Computed values

DFT-PBE predicts that MgSe6Zn5 in #8 has a CBM effective mass of 0.11 mₑ. HSEsol gives a sheet of PtSe2 a theoretical E_gap of 1.96 eV. PET-OMat-S (machine-learned potential) predicts that Cd4TeSe3 in P-43m has a min. optical phonon freq. at Γ (imag. as negative) of 40.89 cm^-1. GFN1-xTB (tight binding) predicts that AlB3N2P2 in #8 has a polycrystalline longitudinal sound velocity of 9.884 km/s, a polycrystalline shear wave velocity of 5.645 km/s and a Debye characteristic temperature from elastic data of 853.2 K.